DFT results

Hf₃TiSe₈ (P-3m1, No. 164), V_Se⁰ (site 3 of 4), 36-atom cell, from the pure elements; rVV10; formation energy 1.81 eV
Ga₂Al₃As₃Sb₂ (Imm2, No. 44), (010) face, 8.3 Å film; DFT-LDA; E_vac − E_CBM 4.15 eV
La₆In₂Al (P31m, No. 157), V_In⁰, 27-atom cell, from the pure elements; r2SCAN meta-GGA; formation energy 2.03 eV
Ba₂SrZn₂Ga₂ (R-3m, No. 166), V_Ba⁰, 28-atom cell, from the pure elements; PET-OMAD-S (machine-learned potential); formation energy 1.42 eV
SrCaGa₂ (Amm2, No. 38); GGA-PBEsol; lowest optical phonon frequency at Γ (imaginary shown as negative) 100.9 cm⁻¹
ZrCuGa (F-43m), Hf substituting for Zr, 1 in 8; r2SCAN meta-GGA; a-axis length 5.951 angstrom; average distance from the impurity site to the 4 nearest atoms 2.567 angstrom; volumetric strain based on volume per atom -0.262 %
Li₂ZnSi (P6₃/mmc, No. 194), (0001) face, 12.2 Å film; r2SCAN meta-GGA; surface energy γ 0.41 J m-2
Cu₂ZrS₃ (C2/m, No. 12); PET-OMAD-S (machine-learned potential); elastic-constant Debye temperature T_D 269.0 K
K₂LiHgF₆ (Fm-3m, No. 225); r2SCAN meta-GGA; atomic volume 14.4 A^3/atom
LiYCu₂P₂ (P-3m1, No. 164), (10-10) face, 3.4 Å film; r2SCAN meta-GGA; surface energy γ 1.59 J m-2
Au₁₂Ge (Im-3, No. 204), Ga_Au, 1 in 24; HSE12s; DOS within ~0.4 eV of E_F 0.263 states/eV per atom
PtSSe (Cm), sheet, 1 layer; HSE06+D3; mean distance to the closest neighbouring atom 2.408 angstrom; thickness between the outermost atoms 2.822 angstrom; a-axis length 3.588 angstrom; b-axis length 18.64 angstrom